{"compound": "Ta2NbN3", "space_group": "P-6", "system": "neutral Ta vacancy (6-fold site), 36-atom cell, from the pure elements", "method": "LDA", "formation energy [eV]": 4.64}